When monoclinic Ag$_{3}$Ir$_{2}$Ni [#12] is calculated with LDA, the density of states within about 0.2 eV of the Fermi energy is 1.266 states/eV per atom.

We ran PBEsol on Ba2BiTaO6 [C2/m] (-4.5% uniaxial strain along [010], other dimensions held) (remark: doubtful: two programs disagree under PBEsol) and found that its strain energy per atom is 23.23 meV per atom.